| Formula | Method | Remark | H_TS − H_reactants at 298 K, single step [kJ/mol] |
|---|---|---|---|
| gas-phase reaction W(O)HF3 → WOF2 + HF | CCSD(T)//PBE0-D3(BJ) | not checked against measurements | 216.3 |